Calculated properties

With r²SCAN on HSE06 geometries, we obtain for Pt substituting for Ga (PtGa) in zinc-blende GaAs (F-43m) (charge -2, spin 1/2, about Cs symmetry, nucleus: Pt with 4 As at 2.41 to 2.42 Å, part of the defect and with the most spin) (remark: transition-metal guests' couplings missed their lab check; the orbital term is left out, and may be large; in a test radical the isotropic part was over 25% off the all-electron value) an axial ¹⁹⁵Pt hyperfine coupling b (A∥ = a + 2b) of 212 MHz.